DFT results

ZrS2 in P-3m1 was studied in HSE06+D3, where its E_f equals -1.75 eV/atom. Measurements on it find a formation enthalpy of -135.3 kcal/mol (298 K).

Cu3Li2Zn in P-3m1 was studied in r²SCAN, where its E_f equals -0.03 eV/atom.

Within r²SCAN, Rh5Y in P6/mmm is found to have an E_f of -0.32 eV/atom.

BaGe2N2Sr2 in P21/m was studied in r2SCAN+rVV10, where its E_f equals -0.82 eV/atom.

CsCl-type RhSm was studied in r²SCAN, where its E_f equals -0.77 eV/atom.

GeSn2Sr3Te6 in Pm was studied in rev-vdW-DF2, where its E_f equals -0.98 eV/atom.

Within r2SCAN+rVV10, AsNiP in Cc is found to have an E_f of -0.28 eV/atom.

C4MoSc3 in Immm was studied in r²SCAN, where its E_f equals -0.49 eV/atom.

CaH3K in Pnma was studied in r2SCAN+rVV10, where its E_f equals -0.50 eV/atom.

Within r²SCAN, MnP in P63/mmc is found to have an E_f of -0.56 eV/atom. In experiments on MnP (Pnma), the formation enthalpy is -23 kcal/mol (298 K).

Within rev-vdW-DF2, AgNaSe4W in I222 is found to have an E_f of -0.38 eV/atom.

As2La in Cc was studied in r2SCAN+rVV10, where its E_f equals -1.25 eV/atom.

Ba2LaO6Ta in C2/m was studied in r²SCAN, where its E_f equals -3.38 eV/atom.

CaBeAsF in R-3m was studied in r²SCAN, where its E_f equals -2.04 eV/atom.

B8F2Nb5 in Immm was studied in r²SCAN, where its E_f equals -1.11 eV/atom.

AuLi in I41/amd was studied in r²SCAN, where its E_f equals -0.53 eV/atom.

Within r2SCAN+rVV10, defect chalcopyrite Al2CdTe4 in I-4 is found to have an E_f of -0.55 eV/atom.

Within r2SCAN+rVV10, Cl6GeMgRb2 in P21 is found to have an E_f of -1.90 eV/atom.

H-phase AlCTi2 was studied in r²SCAN, where its E_f equals -0.79 eV/atom.

Po2Rb in I4/mmm was studied in r2SCAN+rVV10, where its E_f equals -0.60 eV/atom.

P2Si3 in P3m1 was studied in r²SCAN, where its E_f equals -0.10 eV/atom.

F4FeI2Tl3 in P4/mmm was studied in r²SCAN, where its E_f equals -1.73 eV/atom.

Within r²SCAN, Ba2Ge2PtZn in P-6m2 is found to have an E_f of -0.73 eV/atom.

In2TiF6 in P63mc was studied in r²SCAN, where its E_f equals -2.87 eV/atom.